Crystal & Symmetry & Theory & Calculated band gap [eV] \\
\hline
monoclinic TlBiCl$_{6}$ & C2/m, #12 & hybrid DFT (HSE06) & 2.4 \\
monoclinic ordered Hf$_{0.5}$Zr$_{0.5}$O$_{4}$Te & P2$_{1}$, #4 & hybrid DFT (HSE06) & 5.0 \\